Compound	Space group	System	Functional	Result
K2PbI4	C2/m	on the lattice of Rb2PbI4	HSE	average nearest-neighbor distance 3.366 Å; average of the 12 shortest interatomic distances from the K site 4.175 Å
CsMg2Cd2As3	Pmmm	fixed CsMg2Zn2As3 cell	r²SCAN	average nearest-neighbor distance 2.772 Å; average of the 8 shortest interatomic distances from the Cd site 2.872 Å
YAgCuIn	F-43m	fixed ScAgCuIn cell	r²SCAN	average nearest-neighbor distance 2.843 Å; average of the 8 shortest interatomic distances from the Y site 2.843 Å
Rb2PdHg2Cl8	C2/m	shear strain of +0.75% between the [010] and [001] directions	r²SCAN	average nearest-neighbor distance 2.489 Å; minimum first-shell coordination distance d_min of Rb 3.371 Å; longest Rb–X distance (X = first-shell neighbor) 3.675 Å
Mg2Sn4S5Se	Pmm2	on the lattice of Mg2Pb4S5Se	HSE	average nearest-neighbor distance 2.723 Å; average of the 6 shortest interatomic distances from the Sn site 2.965 Å
CsSbCl6	R-3	+2.4% biaxial strain in the (0001) plane, other dimensions held	r²SCAN	average nearest-neighbor distance 2.556 Å; minimum first-shell coordination distance d_min of Cl 2.397 Å; longest Cl–X distance (X = first-shell neighbor) 2.397 Å
AlGa2PAs2	I-4m2	uniaxial ε_[100] = +3%, ε_⊥ = 0	r²SCAN	average nearest-neighbor distance 2.432 Å; minimum first-shell coordination distance d_min of P 2.398 Å; longest P–X distance (X = first-shell neighbor) 2.427 Å
graphite (carbon)	P63/mmc	uniaxial ε_[1-100] = +2%, ε_⊥ = 0	r²SCAN+rVV10	average nearest-neighbor distance 1.426 Å; minimum first-shell coordination distance d_min of C 1.426 Å; longest C–X distance (X = first-shell neighbor) 1.443 Å
NiAs-type BaO	P63/mmc	+2.4% uniaxial strain along [1-100], other dimensions held	r²SCAN	average nearest-neighbor distance 2.749 Å; minimum first-shell coordination distance d_min of Ba 2.749 Å; longest Ba–X distance (X = first-shell neighbor) 2.789 Å
zinc sulfide (ZnS)	P3m1	shear strain of +3.6% between the [0001] and [1-100] directions	r²SCAN	average nearest-neighbor distance 2.329 Å; minimum first-shell coordination distance d_min of Zn 2.326 Å; longest Zn–X distance (X = first-shell neighbor) 2.343 Å
Hg2MnZnS2Se2	P1	+3% biaxial strain parallel to (001), zero out-of-plane strain	r²SCAN	average nearest-neighbor distance 2.513 Å; minimum first-shell coordination distance d_min of Zn 2.419 Å; longest Zn–X distance (X = first-shell neighbor) 2.531 Å
NbPtAg4	F-43m	fixed NbPtCu4 cell	r²SCAN	average nearest-neighbor distance 2.524 Å; average of the 6 shortest interatomic distances from the Ag site 2.389 Å
InAgSn8	C222	fixed AgAuSn8 cell	GGA-PBEsol	average nearest-neighbor distance 2.855 Å; average of the 8 shortest interatomic distances from the In site 3.011 Å
Sn2Si7C	R3m	+1.5% biaxial strain parallel to (0001), zero out-of-plane strain	r²SCAN	average nearest-neighbor distance 2.289 Å; minimum first-shell coordination distance d_min of Si 1.903 Å; longest Si–X distance (X = first-shell neighbor) 2.633 Å
Zr3S5Se	Cm	fixed Sn3S5Se cell	r²SCAN+D3(BJ)	average nearest-neighbor distance 2.568 Å; average of the 6 shortest interatomic distances from the Zr site 2.585 Å
tin disulfide (SnS2)	Fd-3m	shear strain of +5.4% between the [001] and [110] directions	r²SCAN	average nearest-neighbor distance 2.569 Å; minimum first-shell coordination distance d_min of Sn 2.555 Å; longest Sn–X distance (X = first-shell neighbor) 2.603 Å
SnHfO3	P21/m	fixed PbHfO3 cell	r²SCAN	average nearest-neighbor distance 2.129 Å; average of the 4 shortest interatomic distances from the Sn site 2.272 Å
AlB2N3	I-4m2	+2.25% biaxial strain parallel to (110), zero out-of-plane strain	r²SCAN	average nearest-neighbor distance 1.674 Å; minimum first-shell coordination distance d_min of N 1.637 Å; longest N–X distance (X = first-shell neighbor) 1.644 Å
GaSiO3	P-31m	+2.25% shear strain between [0001] and [11-20]	r²SCAN	average nearest-neighbor distance 1.801 Å; minimum first-shell coordination distance d_min of O 1.773 Å; longest O–X distance (X = first-shell neighbor) 1.915 Å
calcium bromide (CaBr2)	R-3m	fixed CaCl2 cell	r²SCAN+D3(BJ)	average nearest-neighbor distance 2.815 Å; average of the 3 shortest interatomic distances from the Br site 2.815 Å
Ta3Mn2Fe	P4/mmm	fixed V3Mn2Fe cell	GGA-PBEsol	average nearest-neighbor distance 2.452 Å; average of the 8 shortest interatomic distances from the Ta site 2.455 Å
Sr2Ga3Ge	Pmm2	fixed Sr2Al3Ge cell	r²SCAN	average nearest-neighbor distance 2.843 Å; average of the 3 shortest interatomic distances from the Ga site 2.531 Å
Cu2ZnSnSe3Te	Cm	+2.4% biaxial strain parallel to (001), zero out-of-plane strain	r²SCAN	average nearest-neighbor distance 2.501 Å; minimum first-shell coordination distance d_min of Zn 2.519 Å; longest Zn–X distance (X = first-shell neighbor) 2.682 Å
YFe2Ga2C	P4/mmm	+3% biaxial strain parallel to (001), zero out-of-plane strain	r²SCAN	average nearest-neighbor distance 2.268 Å; minimum first-shell coordination distance d_min of C 1.972 Å; longest C–X distance (X = first-shell neighbor) 1.972 Å
HfTiAu2	P4mm	-2.25% biaxial strain in the (001) plane, other dimensions held	r²SCAN	average nearest-neighbor distance 2.749 Å; minimum first-shell coordination distance d_min of Au 2.704 Å; longest Au–X distance (X = first-shell neighbor) 3.338 Å
NbNi2	Immm	+3.6% biaxial strain in the (001) plane, other dimensions held	r²SCAN	average nearest-neighbor distance 2.606 Å; minimum first-shell coordination distance d_min of Ni 2.606 Å; longest Ni–X distance (X = first-shell neighbor) 2.905 Å
Y2BiO2	I4/mmm	+2.4% biaxial strain in the (100) plane, other dimensions held	r²SCAN	average nearest-neighbor distance 2.512 Å; minimum first-shell coordination distance d_min of Y 2.231 Å; longest Y–X distance (X = first-shell neighbor) 2.255 Å
GaAl3AsSb3	P3m1	uniaxial ε_[0001] = +2.4%, ε_⊥ = 0	r²SCAN	average nearest-neighbor distance 2.612 Å; minimum first-shell coordination distance d_min of Al 2.512 Å; longest Al–X distance (X = first-shell neighbor) 2.721 Å
Hg3Zn2S5	R3m	fixed Hg3Zn2Se5 cell	GGA-PBEsol	average nearest-neighbor distance 2.524 Å; average of the 4 shortest interatomic distances from the S site 2.573 Å
NiCuSn4	P4/mmm	shear strain of +2.4% between the [110] and [001] directions	r²SCAN	average nearest-neighbor distance 2.710 Å; minimum first-shell coordination distance d_min of Cu 2.745 Å; longest Cu–X distance (X = first-shell neighbor) 2.778 Å
TlSiP	R3m	fixed AlSiP cell	r²SCAN	average nearest-neighbor distance 2.303 Å; average of the 4 shortest interatomic distances from the Tl site 2.430 Å
TiSi2C3	P3m1	fixed TaSi2C3 cell	r²SCAN	average nearest-neighbor distance 1.936 Å; average of the 4 shortest interatomic distances from the Ti site 2.037 Å